Calculated properties

We ran B3LYP-D4/C-PCM on the fourth first-order saddle point for rupture of the Si-N bond of the SiF3-NHSi(CH3)3 cluster (a model of SiCN) by HF in aqueous solution (3 further explicit waters, etchant at 1 mol/L, associative path; at this point: Si-N breaks and H transfer) and found that its Si-N distance (bond to the leaving group) is 3.318 Å and its magnitude of the imaginary frequency is 54 cm-1.